Calculated properties

crystal; space group; case; theory; result
Pd2 Ta1; I4/mmm; -; SCAN; "density of states within about 0.2 eV of the Fermi level 0.388 states/eV per atom; mean Fermi velocity 5.079 10⁵ m/s"
Cd1 Hg1 Mg1 Mn1 O4; Cm; on the lattice of MgCdHgZnO4; DFT (LDA); "density of states within about 0.2 eV of the Fermi level 0.196 states/eV per atom; spin polarisation near the Fermi level 58.08 %; largest spin moment on one atom 4.313 μB"
Pt4Ag; R-3m; -; PBEsol+SOC; density of states within about 0.2 eV of the Fermi level 1.179 states/eV per atom
SrCuO2; P4/mmm; on the lattice of SrAgO2; optPBE-vdW; "density of states within about 0.2 eV of the Fermi level 0.395 states/eV per atom; mean Fermi velocity 3.700 10⁵ m/s"
As1 Ga3 N3 Sb1; P3m1; on the lattice of Ga3AlN3As; r2SCAN+SOC; density of states within about 0.2 eV of the Fermi level 0.117 states/eV per atom
Rh2AgSn; Fm-3m; -; WC; "density of states within about 0.2 eV of the Fermi level 0.415 states/eV per atom; mean Fermi velocity 5.014 10⁵ m/s"
C1 Cd1 Hf2; R3m; -; DFT-HSE06; "density of states within about 0.2 eV of the Fermi level 0.400 states/eV per atom; mean Fermi velocity 4.910 10⁵ m/s"
Al1 C1 Mo2; R-3m; -; DFT (LDA); "density of states within about 0.2 eV of the Fermi level 1.064 states/eV per atom; mean Fermi velocity 3.011 10⁵ m/s"
Mo5 Ta1 W2; I4/mmm; -; r2SCAN+SOC; density of states within about 0.2 eV of the Fermi level 0.437 states/eV per atom
Cu2HgTiSe2Te2; Fmm2; -; AM05; density of states within about 0.2 eV of the Fermi level 0.124 states/eV per atom
TiVS2Te2; P-6m2; on the lattice of TiMoS2Te2; DFT (LDA); "density of states within about 0.2 eV of the Fermi level 1.008 states/eV per atom; spin polarisation near the Fermi level 8.09 %; largest spin moment on one atom 0.576 μB"
ZrTiSi2; P21/m; -; DFT-PBEsol; "density of states within about 0.2 eV of the Fermi level 0.298 states/eV per atom; shear modulus (Hill average) 98.93 GPa; Young's modulus (Hill average) 243.9 GPa; energy relative to the Pmn21 structure 16.12 meV/atom; Poisson's ratio (Hill average) 0.233; longitudinal speed of sound in a polycrystal 7.480 km/s"
Mo2 V3; R-3m; at 3 GPa; mBEEF; density of states within about 0.2 eV of the Fermi level 0.771 states/eV per atom
In3 Sc1; Fm-3m; -; HISS; "density of states within about 0.2 eV of the Fermi level 0.564 states/eV per atom; mean Fermi velocity 8.833 10⁵ m/s"
Ga2 Ir2 Mg1 Y1; P-3m1; -; rev-vdW-DF2; density of states within about 0.2 eV of the Fermi level 0.361 states/eV per atom
HfMoS3Te; P3m1; at 3 GPa; LDA (VWN); density of states within about 0.2 eV of the Fermi level 0.645 states/eV per atom